Calculated properties

1. wurtzite GaN (space group P63mc), As on N's site next to interstitial H, charge -1, atom: Ga with 1 H at 1.61 Å, 3 N at 1.99 to 2.00 Å and 1 As at 2.30 Å, 1.6 Å from the defect: r2SCAN net Bader charge on Ga in the ground state 1.44 e, defect-induced change in the Bader charge on gallium -0.17 e